Simulation summary

Calculations on AgAuIn2Ni (11-20) (P3m1, trigonal) (6.6 Å slab) with HISS yield a near-Fermi-level density of states (DOS, window half-width ≈ 0.2 eV) of 0.465 states/eV per atom.